compound, symmetry, functional, lattice constant a [Å], lattice constant c [Å]
GaAl3Sb4, I-42m, DFT-r2SCAN, 6.165, 12.34